Simulation summary

Within ωB97M-V/SMD//B3LYP-D4, the third transition state in the aqueous cleavage of the Si-O bond of Si(OH)3-OAl(OH)3⁻ (a cluster model of a silicate of Al) by acid hydrolysis with H3O⁺ (3 further explicit waters, etchant at 1 mol/L, associative path; at this point: Si-O breaks and H transfer) is found to have a WBI of the Si–O bond to the leaving group of 0.34, an IAO atomic charge at the Si centre of 1.88 e and an IAO charge on the leaving O of -0.87 e. Within DFT-r2SCAN, Al on C's site in 4H-SiC [P63mc] (4H polytype, charge +4, Cs symmetry, atom: the defect's Al, with 3 C and 5 Si as neighbours) is found to have a highest single-atom vibrational wavenumber with all other atoms frozen of 463 1/cm, a middle principal Einstein frequency of the atom with the rest of the lattice held fixed of 425 1/cm, a ν̃_E (softest axis, all other atoms fixed) of 262 1/cm and a highest local vibrational mode (LVM) frequency with only this atom allowed to move (96-site supercell, single-k-point sampling) of 465 1/cm. Within DFT-r2SCAN, an O atom (bonded to 2 In and 1 Ga; to 3 In and 1 Ga without the defect; 2.14 Å from the defect) at an O vacancy (charge +2; the missing O was bonded to 1 Ga and 3 Zn; nearest metals Ga at 2.1 Å, Zn at 2.2 Å, Zn at 2.3 Å, Zn at 2.7 Å and Zn at 3.2 Å) in In-Ga-Zn oxide (amorphous, 2:1:2 metal atomic ratio) (remark: such values missed their lab check; a learned potential made the glass; includes a lasting rearrangement of the glass; the sign means little, as η is near 1) is found to have a ¹⁷O NMR quadrupolar coupling parameter C_Q of -4.50 MHz and an asymmetry parameter η of the electric field gradient tensor of 0.97. Within PBEsol on r2SCAN geometries, Ga on Cu's site at the top of the slip by 1/2[1-10] on (110) in Cu [Fm-3m, No. 225] (remark: not checked against measurements) is found to have a ΔE_seg (site adjacent to the fault plane, nearest position, negative = segregation favored) of -0.120 eV. the aqueous cleavage of the Si-O bond of Si(OH)-O at a corner of the prism Si6O9, on the edge between its two triangles, whose other corners bear H (a cluster model of SiO2) by HF2⁻ (3 further explicit waters, etchant at 1 mol/L, an alternative to the lowest path found, associative path) was studied in PBE0-D3(BJ)/SMD//B3LYP-D4 (remark: this method missed its lab check), where its activation free energy at 25 °C (largest rise from the reactants or any earlier minimum) equals 66.7 kJ/mol. An O atom (neighbours Zn at 1.85 Å (which has 3 O), Zn at 1.97 Å (5 O), In at 2.09 Å (5 O); 2.97 Å from the defect) at an O vacancy (charge +2; the missing O was bonded to 2 In, 1 Ga and 1 Zn; nearest metals Zn at 2.5 Å, In at 2.5 Å, Ga at 2.7 Å, In at 2.8 Å and Zn at 3.1 Å) in InGaZnO4 (amorphous) was studied in r2SCAN with a full core hole (remark: such values missed their lab check; a learned potential made the glass), where its O K-edge XAS onset shift vs. the same atom in the defect-free structure equals -0.08 eV and its O K-edge XAS spectral centroid relative to that of the same atom in the absence of the defect equals 0.06 eV. Within optB88-vdW//rev-vdW-DF2, CNH(a) → CN(a) + H(a) on the Ru(10-15) facet (remark: not checked against measurements) is found to have a surface reaction energy ΔE, each adsorbate in its own cell of -0.19 eV. LuPtAs [P63/mmc] (r2SCAN structure) was studied in DFT-HSE06, where its Fermi velocity averaged over the Fermi surface equals 7.92 ×10⁵ m/s. LuNiC2 [Amm2, No. 38] (r2SCAN structure, axes a < b < c) was studied in HSE06 + Boltzmann transport with a constant relaxation time (remark: the same calculation in r2SCAN missed its lab check on Hall coefficients for a constant mean free path; the lattice has imaginary phonons at 295 K in one or more functionals; a component's sign depends on the scattering that is assumed; so anisotropic that a polycrystal's value can lie far from the mean), where its ordinary Hall coefficient for B ∥ a and ωcτ ≪ 1 at 295 K (RH < 0 for electrons) equals 47.1 ×10⁻¹⁰ m³/C, its ordinary RH at 295 K (H ∥ b, low-field limit, negative if electron-like) equals -0.907 ×10⁻¹⁰ m³/C, its low-field ordinary Hall coeff. (295 K, B ∥ c, n-type negative) equals 0.068 ×10⁻¹⁰ m³/C and its directionally averaged low-field Hall coefficient R0 at T = 295 K equals 15.4 ×10⁻¹⁰ m³/C. The reaction O-H* + Ru(EtCp)2 → O-Ru(EtCp)* + EtCpH (Ru(EtCp)2 = bis(ethylcyclopentadienyl)ruthenium) at a full inhibitor layer of (diethylamino)trimethylsilane (bound by SiMe3(NEt2) + H* → SiC3H9* + C4H11N; 2.8 per nm²), less one molecule per cell, on amorphous SiO2 with 4.1 OH per nm² (1.45 nm² cell) was studied in r2SCAN+rVV10 (remark: not checked against measurements; one patch of a glass that a learned potential made; the slab has a lower form), where its apparent barrier (transition state vs. separated reactants) equals 1.52 eV, its activation barrier from the adsorbed state equals 2.35 eV, its reaction energy from the separated reactants to the adsorbed products equals 0.74 eV and its reaction energy including product desorption, relative to the separated reactants equals 1.99 eV. Within harmonic transition-state theory on rev-vdW-DF2, CH3C(CH3)N* + O* → CH3C(CH2)N* + OH* on Mo(110) (remark: this method missed its lab check on barriers) is found to have a log10 of the forward rate constant in s⁻¹ at 200 °C, per site at unit coverages of 0.0, a log10 of the forward rate constant in s⁻¹ at 300 °C, per site at unit coverages of 2.2, a log10 of the forward rate constant in s⁻¹ at 400 °C, per site at unit coverages of 3.7 and a 300 °C reverse rate constant per site at unit coverages, log10(k/s⁻¹) of 6.6. Within HSE06 on r2SCAN geometries, an O atom (bonded to 1 Ga and 3 Zn; 3.88 Å from the defect) at interstitial H (charge -1; as H on metal; nearest metals Zn at 1.6 Å, Zn at 1.9 Å, Ga at 2.2 Å, Ga at 3.0 Å and Ga at 3.1 Å) in amorphous GaZnO_x (Ga/Zn = 1/1) (remark: such values missed their lab check; a learned potential made the glass; usually not the lowest form at this charge) is found to have a ¹⁷O NMR quadrupolar coupling parameter C_Q of -3.52 MHz. an O-vacancy defect with NH added, near the a-Al2O3/a-InGaZnO4 heterointerface (2.4 Å into the amorphous InGaZnO4 from interface 1) was studied in DFT-r2SCAN (remark: one site in one model; shallow levels aren't counted), where its thermodynamically stable charge state with EF at the valence band maximum of amorphous InGaZnO4 equals 1 e and its q at EF = E_CBM of amorphous InGaZnO4 equals 0.00 e. CH3CH2CH2CH3(a) → CH3CH2CH2CH2(a) + H(a) on the Pt(111) facet was studied in harmonic transition-state theory on rev-vdW-DF2 (remark: this method missed its lab check on barriers), where its log10 of the forward rate coefficient in s⁻¹ at 200 °C equals 6.2, its log10 of the forward rate coefficient in s⁻¹ at 300 °C equals 7.3, its log10 of the forward rate coefficient in s⁻¹ at 400 °C equals 8.0, its 300 °C reverse rate constant per site at unit coverages, log10(k/s⁻¹) equals 6.2 and its log10 of the reaction probability per gas-surface collision at 300 °C equals -3.5. Within rev-vdW-DF2//r2SCAN+rVV10, the reaction C6H5S* + H2 → PhSH + H* at a full inhibitor layer of benzenethiol (bound by PhSH + OH* → C6H5S* + H2O; 2.7 per nm²) on amorphous Al2O3 with 7.2 OH per 100 Å² of surface (1.11 nm² cell) (remark: r2SCAN+rVV10 missed its lab check on layers' densities and losses; one patch of a glass that a learned potential made; the reference surface relaxed to a lower form; the slab has a lower form) is found to have a reaction energy from the separated reactants to the adsorbed products of 0.81 eV, a reaction energy including product desorption, relative to the separated reactants of 1.68 eV and a byproduct desorption energy, E_des of 0.86 eV. Within r2SCAN+rVV10, a Pca2_1 Hf0.5Zr0.5O2 (011) slab in vacuum (6 cation layers) (polar axis c, Hf and Zr in alternate planes, with 3 H2O taken up on each face and 1 × (H⁺ taken off on the positive face and H⁺ added on the negative face) per 37 Å² cell) (remark: not checked against measurements) is found to have a mean metal–ligand bond distance ⟨d⟩ in metal layer 1 numbered from the positive polar face of 2.117 Å, a mean metal–ligand bond distance ⟨d⟩ in metal layer 2 numbered from the positive polar face of 2.149 Å, a mean metal–ligand bond distance ⟨d⟩ in metal layer 3 numbered from the positive polar face of 2.138 Å, a mean metal–ligand bond distance ⟨d⟩ in metal layer 4 numbered from the positive polar face of 2.140 Å, a mean metal–ligand bond distance ⟨d⟩ in metal layer 5 numbered from the positive polar face of 2.140 Å and a mean metal–ligand bond distance ⟨d⟩ in metal layer 6 numbered from the positive polar face of 2.118 Å. Within optB88-vdW//rev-vdW-DF2, the reaction TiBr4* → TiBr3* + Br* on N/Ti-terminated TiN(100) (remark: this method puts whole depositions too far uphill) is found to have a surface reaction energy ΔE, each adsorbate in its own cell of 0.74 eV. Within CCSD(T)//PBE0-D3(BJ), the gas-phase reaction HfCl4(NH2Me) → HfCl4 + MeNH2 (remark: not checked against measurements) is found to have a bond-breaking enthalpy at 298 K of 109.6 kJ/mol. The removal of one surface atom as HfBr4(g) on initially bare amorphous HfO2, after replacing 5.0 O per nm² by 2 Br each (1.20 nm² cell) was studied in rev-vdW-DF2//r2SCAN+rVV10 (remark: not checked against measurements; a rebuilt layer, which a real surface needn't reach; an upper bound; one patch of a glass that a learned potential made), where its ΔE_removal at the most favorable site found, with any ligands drawn from the surface equals 0.69 eV. the gas-phase reaction Ta(NMe2) → Ta + NMe2 was studied in PBE0-D3(BJ) (remark: not checked against measurements; spin-orbit coupling is treated only roughly), where its bond-breaking enthalpy at 298 K equals 308.0 kJ/mol and its ΔS_rxn at 298 K and 1 bar equals 131 J/(mol K). wurtzite-type Al0.75Sc0.25N containing O at 6.25% of anion sites and charge-balancing cation vacancies at 2.08% of cation sites (stress-free, one quasi-random Al35Sc12N45O3 cell) was studied in r2SCAN+rVV10 (remark: this method missed its lab check), where its kt² equals 14.1 %. The Zr vacancy at the I2 stacking fault on (0001) in Zr [P63/mmc] was studied in PBEsol on r2SCAN geometries (remark: not checked against measurements), where its ΔE_seg (site adjacent to the fault plane, nearest position, negative = segregation favored) equals 0.102 eV and its ΔE_seg (most favorable site near the fault, negative = segregation favored) equals -0.040 eV. Within LAK, the O vacancy in Ti3AlC(001)/a-HfO2/Ti3AlC(001) (7.0 Å from the electrode's outer plane at interface 1, in the amorphous HfO2, at a site bonded to 4 Hf, 7.2×10¹³ per cm²) (remark: one site in one model; not checked against measurements) is found to have an E_form (EF = electrode Fermi level, μ referenced to molecular O2) of 6.39 eV, a scavenging energy for moving this site's O to an interstitial site inside the electrode (negative = favourable) of 2.33 eV, a scavenging energy for moving this site's O into an existing C vacancy in the electrode (negative = favourable) of 0.93 eV and a segregation energy of this site's O to the nearer interface (negative = segregation favored) of 1.68 eV. molybdenum interstitial in amorphous In2O3 (charge 0, mean over cells' lowest sites) was studied in DFT-r2SCAN (remark: a learned potential made the glass; charge or spin leaves the guest in some cells), where its QTAIM charge of Mo equals 1.83 e and its net spin moment equals 2 μB.